Formula  Symmetry  Method  Theoretical bandgap [eV]
Ca-Cu-Ga compound Ca3Cu4Ga4  I-43m  HISS  0.00
AuSnSb2 (gold tin antimonide)  Cmmm  DFT (LDA)  0.00